Task: estimate the r2SCAN+rVV10 result for KNa3P6 in Fmm2.
Answer: B_0 26 GPa

Task: estimate the r2SCAN meta-GGA result for LaIr₃B₂ (lanthanum iridium boride) in P6/mmm (no spin).
Answer: B_0 247 GPa

Task: estimate the r2SCAN+rVV10 result for LiAsF₆ in R-3.
Answer: B_0 29 GPa

Q: What does r2SCAN+rVV10 give for Sr₃Zn₂Sn₂N₆ (strontium zinc tin nitride) in R-3m?
A: The B_0 is 139 GPa.

Task: estimate the r2SCAN meta-GGA result for ThCoB₄ (thorium cobalt boride) in Cmmm.
Answer: B_0 203 GPa

Task: estimate the r2SCAN meta-GGA result for LaInGaH in P-6m2.
Answer: B_0 67 GPa

Q: What does r2SCAN meta-GGA give for V₂Ni₃Be intermetallic in P6₃/mmc?
A: The B_0 is 198 GPa.

Q: What does r2SCAN meta-GGA give for Hf₆OsSb₂ (hafnium osmium antimonide) in P-62m?
A: The B_0 is 135 GPa.

Q: What does r2SCAN meta-GGA give for VRuPd₂ intermetallic in P4/mmm?
A: The B_0 is 199 GPa.

Q: What does r2SCAN meta-GGA give for Th₂BiTe (thorium bismuth telluride) in Fm-3m?
A: The B_0 is 83 GPa.

Q: What does GGA-PBE give for half-Heusler MgAuSn in F-43m?
A: The B_0 is 67 GPa.

Q: What does r2SCAN meta-GGA give for NbFe2P2 in Pnma?
A: The B_0 is 218 GPa.

Q: What does r2SCAN+rVV10 give for Sc3CNF2 in P21/m?
A: The B_0 is 78 GPa.

Q: What does r2SCAN meta-GGA give for LiBaAl₂Si₂ (lithium barium aluminum silicide) in P-3m1?
A: The B_0 is 53 GPa.

Task: estimate the r2SCAN meta-GGA result for Li₄FeN₂ (lithium iron nitride) in Immm.
Answer: B_0 51 GPa

Q: What does r2SCAN meta-GGA give for SrB6O10 in P1?
A: The B_0 is 164 GPa.